Calculated properties

bare Co(0001), (2,4-dimethylpentadienyl)(ethylcyclopentadienyl)ruthenium adsorbed, 0.84 nm² cell by rev-vdW-DF2//r²SCAN+rVV10 (remark: this method missed its lab check on desorption; a lower, reacted state exists) -> energy of molecular adsorption, with negative values meaning bound -1.00 eV
wurtzite CoO(0001) with 5.7 bridging OH per nm² (a model of cobalt's native oxide), bis(ethylbenzene)molybdenum adsorbed, 1.40 nm² cell by transition-state theory on rev-vdW-DF2//r²SCAN+rVV10 (remark: not checked against measurements; this method nearly closes the oxide's gap) -> Arrhenius activation energy Ea,des for desorption of the intact molecule, T = 250 °C 0.79 eV, lg(k_des/s⁻¹), molecular desorption, T = 150 °C 8.9, lg(k_des/s⁻¹), molecular desorption, T = 250 °C 10.7, lg(k_des/s⁻¹), molecular desorption, T = 350 °C 12.0, lg(k_des/s⁻¹), molecular desorption, T = 450 °C 12.8
bare W(110) slab, bis(ethylcyclopentadienyl)ruthenium adsorbed on a full inhibitor layer of aniline (bound by aniline → C6H6N* + ½ H2; 2.7 per nm²), 1.48 nm² cell by r²SCAN+rVV10 (remark: not checked against measurements) -> energy of molecular adsorption, with negative values meaning bound -1.03 eV
hydroxyl-covered wurtzite ZnO(0001) (bridging OH coverage 5.6 nm⁻²), MoO2Cl2 adsorbed on a full inhibitor layer of (dimethylamino)trimethylsilane (bound by SiMe3(NMe2) + H* → SiC3H9* + C2H7N; 2.8 per nm²), less one molecule per cell,, 1.44 nm² cell by r²SCAN+rVV10 (remark: the polar slab has an unscreened field) -> nearest-neighbour distance from the molecule's O to surface Zn 2.00 Å, nearest-neighbour distance from the molecule's Mo to surface O 2.07 Å, height of the precursor Mo atom above the topmost heavy atom of the undisturbed layer -0.9 Å, net Bader charge on the adsorbed molecule -0.28 e
amorphous HfO₂ with 6.7×10¹⁴ OH/cm², reaction [C6H6N]* + InMe3 → Me* + [C6H6N]InMe2 (InMe3 = trimethylindium) at a full inhibitor layer of aniline (bound by aniline + OH* → C6H6N* + H2O; 4.2 per nm²), 1.19 nm² cell, gas at 10 Pa by transition-state theory on ωB97M-V//r²SCAN+rVV10 (remark: not checked against measurements; one patch of a glass that a learned potential made; with estimated vibrations) -> log10 of the net turnover frequency in s⁻¹ at 150 °C, neglecting competing reactions -16.1, log10 of the net turnover frequency in s⁻¹ at 250 °C, neglecting competing reactions -13.6, log10 of the net turnover frequency in s⁻¹ at 350 °C, neglecting competing reactions -11.9
amorphous MoO3 with 4.1 OH per nm² (a model of molybdenum's native oxide), carrying the product of Ru(chd)(CO)3 → Ru(chd)(CO)2* + CO, reaction Ru(chd)(CO)2* + H2 → Ru(chd)(CO)2(H2) (which leaves the surface), 1.46 nm² cell by r²SCAN+rVV10 (remark: not checked against measurements; one patch of a glass that a learned potential made; the precursor's own reaction is doubtful) -> overall energy change of reaction from isolated reactants to isolated products 1.19 eV
bare Cu(111) slab, reaction [C7H5O2]* + HfCl4 → Cl* + [C7H5O2]HfCl3* at a full inhibitor layer of benzoic acid (bound by PhCOOH → C7H5O2* + ½ H2; 5.4 per nm²), 1.48 nm² cell, gas at 10 Pa by transition-state theory on r²SCAN+rVV10 (remark: not checked against measurements; a chelated product may be lower; an inhibitor lifts off the surface, over an unknown barrier; from a constrained structure, not a true saddle; includes a rearrangement of the surface; the top may be a constrained point on the way into the layer; with estimated vibrations) -> log10 of the back-reaction rate constant in s⁻¹ at 250 °C -6.8
hydroxylated rutile SnO₂(110) carrying 4.7 terminal OH per nm² and 4.7 bridging OH per nm², reaction O-[C3H9Si]* + Hf(NMe2)4 → O-Hf(NMe2)3* + [C3H9Si]NMe2 (Hf(NMe2)4 = tetrakis(dimethylamido)hafnium) at a full inhibitor layer of (dimethylamino)trimethylsilane (bound by SiMe3(NMe2) + H* → SiC3H9* + C2H7N; 2.3 per nm²), 1.29 nm² cell by HSE06-D3(BJ)//r²SCAN+rVV10 (remark: not checked against measurements; a higher saddle may lie on the way; an unconfirmed saddle; may be too low, as electrons probably enter the slab's coarsely sampled conduction band; other bonds change too; sensitive to the slab's thickness; the true top may be higher) -> apparent activation energy relative to the separated reactants 1.30 eV, activation barrier from the adsorbed state 1.92 eV
hydrogen-passivated Si₀.₅Ge₀.₅(100)-(2×1) surface with a single H on every dimer atom, reaction Si-H* + Si3H8 → Si-SiH(SiH3)2* + H2, 1.22 nm² cell, gas at 10 Pa by transition-state theory on HSE06-D3(BJ)//r²SCAN+rVV10 (remark: r2SCAN+rVV10 missed its lab check on sticking probabilities; one random arrangement of the alloy; with estimated vibrations) -> log10 of the forward rate constant from the adsorbed state (s⁻¹) at 250 °C -7.1
α-cristobalite SiO2(101) with 4.9 Cl per nm², reaction Cl* + MoOCl4 → MoOCl5* (bound by one of its O in the place of that Cl), 1.63 nm² cell by r²SCAN+rVV10 (remark: this method missed its lab check on barriers) -> activation barrier from the adsorbed state 1.41 eV, apparent activation energy relative to the separated reactants 0.92 eV
bare Ru(0001) slab, tetrakis(dimethylamido)hafnium adsorbed on a full inhibitor layer of benzenethiol (bound by PhSH → C6H5S* + ½ H2; 1.9 per nm²), 1.57 nm² cell by transition-state theory on r²SCAN+rVV10 (remark: not checked against measurements; with estimated vibrations) -> Arrhenius activation energy Ea,des for desorption of the intact molecule, T = 250 °C 0.79 eV, base-10 logarithm of the Arrhenius A factor for non-dissociative desorption in s⁻¹ at 250 °C 19.1, lg(k_des/s⁻¹), molecular desorption, T = 150 °C 9.7, lg(k_des/s⁻¹), molecular desorption, T = 250 °C 11.5, lg(k_des/s⁻¹), molecular desorption, T = 350 °C 12.7
Ge(100) (2×1) reconstructed surface with every dimer atom capped by one H, reaction Ge-H* + MoCl5 → Ge-Cl* + MoHCl4, 1.28 nm² cell, gas at 10 Pa by transition-state theory on HSE06-D3(BJ)//r²SCAN+rVV10 (remark: r2SCAN+rVV10 missed its lab check on sticking probabilities; a lower path may exist; an electron probably moves on adsorption; its electronic state is in doubt; with estimated vibrations) -> log10 of the forward rate constant from the adsorbed state (s⁻¹) at 250 °C 7.3
bare TiN(100) surface, reaction [C2H5O]* + MoF6 → F* + [C2H5O]MoF5 at a full inhibitor layer of ethanol (bound by EtOH → C2H5O* + ½ H2; 6.7 per nm²), 1.78 nm² cell by optB88-vdW//r²SCAN+rVV10 (remark: not checked against measurements; from a constrained structure, not a true saddle; the top may be a constrained point on the way into the layer) -> apparent activation energy relative to the separated reactants -0.09 eV
amorphous WO3 with 4.1 OH per nm² (a model of tungsten's native oxide), carrying the product of O-H* + Mo(cht)(CO)3 → O-Mo(CO)3(cht·H)*, reaction Mo(CO)3(cht·H)* + H2 → Mo(CO)2(cht·H)(H2)* + CO, 1.46 nm² cell, gas at 10 Pa by transition-state theory on r²SCAN+rVV10 (remark: not checked against measurements; one patch of a glass that a learned potential made; the precursor's own reaction is doubtful; with estimated vibrations) -> log10 of the net turnover frequency in s⁻¹ at 150 °C, neglecting competing reactions -12.7, log10 of the net turnover frequency in s⁻¹ at 250 °C, neglecting competing reactions -9.4, log10 of the net turnover frequency in s⁻¹ at 350 °C, neglecting competing reactions -7.2, log10 of the net turnover frequency in s⁻¹ at 450 °C, neglecting competing reactions -5.5
OH-terminated disordered RuO₂ layer on Ru(0001) at 3.8 OH/nm², modelling native ruthenium oxide, reaction C5H7O2* + H* → Hacac at a full inhibitor layer of acetylacetone (enol) (bound by Hacac + OH* → C5H7O2* + H2O; 2.5 per nm²), 1.57 nm² cell by transition-state theory on rev-vdW-DF2//r²SCAN+rVV10 (remark: r2SCAN+rVV10 missed its lab check on layers' densities and losses; a higher saddle may lie on the way; a structure isn't fully relaxed; its electronic state is in doubt; one patch of a glass that a learned potential made; other bonds change too) -> Arrhenius activation energy Ea,f of the forward step, T = 250 °C 2.19 eV, log10(kf/s⁻¹) at 250 °C -6.9, log10 of the back-reaction rate constant in s⁻¹ at 250 °C 10.4
uncovered cubic TaN(100) in a distorted form, reaction [C6H6N]* + Ta(NMe2)5 → NMe2* + [C6H6N]Ta(NMe2)4* (Ta(NMe2)5 = pentakis(dimethylamido)tantalum) at a full inhibitor layer of aniline (bound by aniline → C6H6N* + ½ H2; 3.9 per nm²), less one molecule per cell,, 1.54 nm² cell, gas at 10 Pa by transition-state theory on r²SCAN+rVV10 (remark: not checked against measurements; from a constrained structure, not a true saddle; its electronic state is in doubt; the final products' energy is unknown; the ideal slab's distortion is peculiar to this cell; with estimated vibrations) -> log10 of the net turnover frequency in s⁻¹ at 150 °C, neglecting competing reactions -65.0, log10 of the net turnover frequency in s⁻¹ at 250 °C, neglecting competing reactions -53.7, log10 of the net turnover frequency in s⁻¹ at 350 °C, neglecting competing reactions -46.0
β-Si3N4(0001) with 6.0 OH and 6.0 NH per nm², carrying the product of O-H* + Ru(PhEt)(Et-chd) → O-Ru(PhEt)(Et-chd·H)*, reaction Ru(PhEt)(Et-chd·H)* + H2 → RuH(PhEt)* + Et-chd·H2, 1.50 nm² cell by optB88-vdW//r²SCAN+rVV10 (remark: not checked against measurements; the slab has a lower form) -> ΔEr for forming the adsorbed products from the non-interacting reactants 0.64 eV, overall energy change of reaction from isolated reactants to isolated products 0.78 eV, E_des of the gaseous product 0.14 eV
amorphous Al₂O₃ with 7.2×10¹⁴ OH/cm², reaction O-H* + MoCl5 → O-MoCl4* + HCl at a full inhibitor layer of benzoic acid (bound by PhCOOH + OH* → C7H5O2* + H2O; 4.5 per nm²), 1.11 nm² cell, gas at 10 Pa by transition-state theory on optB88-vdW//r²SCAN+rVV10 (remark: not checked against measurements; from a constrained structure, not a true saddle; one patch of a glass that a learned potential made; the final products' energy is unknown; the slab has a lower form; with estimated vibrations) -> log10 of the net turnover frequency in s⁻¹ at 250 °C, neglecting competing reactions -42.9, log10 of the net turnover frequency in s⁻¹ at 400 °C, neglecting competing reactions -33.9, log10 of the net turnover frequency in s⁻¹ at 550 °C, neglecting competing reactions -28.1
bare Mo(110) slab, reaction MoO2Cl2 → MoO2Cl2* (between the inhibitors) at a full inhibitor layer of hexanethiol (bound by HexSH → C6H13S* + ½ H2; 5.9 per nm²), 1.54 nm² cell, gas at 10 Pa by transition-state theory on r²SCAN+rVV10 (remark: not checked against measurements; from a constrained structure, not a true saddle; other bonds change too; the inhibitors move aside, over an unknown barrier; the top may be a constrained point on the way into the layer; with estimated vibrations) -> log10 of the net turnover frequency in s⁻¹ at 250 °C, neglecting competing reactions -12.9, log10 of the net turnover frequency in s⁻¹ at 400 °C, neglecting competing reactions -10.1, log10 of the net turnover frequency in s⁻¹ at 550 °C, neglecting competing reactions -8.3
amorphous Ta₂O₅ with 4.7×10¹⁴ OH/cm², reaction C2H5O* + H2 → EtOH + H* at a full inhibitor layer of ethanol (bound by EtOH + OH* → C2H5O* + H2O; 4.7 per nm²), 1.27 nm² cell, gas at 10 Pa by transition-state theory on rev-vdW-DF2//r²SCAN+rVV10 (remark: r2SCAN+rVV10 missed its lab check on layers' densities and losses; a higher saddle may lie on the way; an unconfirmed saddle; one patch of a glass that a learned potential made; the slab has a lower form; with estimated vibrations) -> activation energy of the reaction from the adsorbed state, from the local Arrhenius slope at 250 °C 1.17 eV, log10 of the forward rate constant from the adsorbed state (s⁻¹) at 250 °C 0.4, log10 γ (γ = reaction probability per collision) at 250 °C -15.8